According to PBEsol, Li12Au4SO11 [Amm2, #38] (uniaxial ε_[010] = +1.5%, ε⊥ = 0) has a mean nearest-neighbor separation of 1.955 Å, a shortest bond length from Au to its first coordination sphere of 1.986 Å and a maximum first-shell bond length around gold of 2.242 Å.
At the PET-MAD-S 1.6 (machine-learned potential) level, YSc2In2N5 [Imm2, #44] (+1.6% (001) biaxial strain) shows a V/N of 13 Å³ per atom.
At the r2SCAN+rVV10 level, ordered CdS0.5Se0.25Te0.25 [P3m1, #156] shows a CBM effective mass of 0.11 m_e.
According to revTPSS, ordered Sc0.25In0.5Ga0.25N [Cm, #8] has a computed lowest direct band-gap energy E_dir of 0.792 eV.
At the LDA level, Cu3TaSe4 [P-43m] (on the lattice of Cu3TaS4) shows a CBM effective mass of 0.98 m_e.
According to AM05, RuZr2N3 [P-3m1, #164] (remark: doubtful: it includes the strain energy of another functional's geometry) has a formation energy of -1.1 eV/atom.
At the LDA level, Ru2IrAg [Pmm2] (+1% biaxial strain in the (001) plane) shows an electronic DOS in a window of about ±0.4 eV centered on the Fermi energy of 1.146 states/eV per atom.
At the PW91 level, Sn2PbSi2 [R3m, #160] (using the Sn2GeSi2 cell parameters) shows an electronic DOS in a window of about ±0.2 eV centered on the Fermi energy of 0.110 states/eV per atom.